Calculated properties

With PBEsol+DMFT, we obtain for Al2MnTa (space group P4/mmm) a maximum long-time d-shell magnetic moment in the paramagnetic phase of 2.156 μ_B and a largest equal-time local magnetic moment of any d shell of 2.678 μ_B.
With r²SCAN, we obtain for Co2Cr4CAs (space group P-3m1) a C33 of 414.0 GPa, a C44 of 88.86 GPa, a ν (Hill average) of 0.362, a longitudinal wave speed cL in a polycrystal of 6.411 km/s, a shear sound speed (polycrystalline) of 2.983 km/s and a Debye temperature derived from elastic moduli of 450.0 K.